* Mo3Cr (#71): r2SCAN V/N 14.7 A^3/atom
* Mg2Al2S3Te2 (#164), P = 4.5 GPa: HSE06+D3 calculated electronic band gap 2.68 eV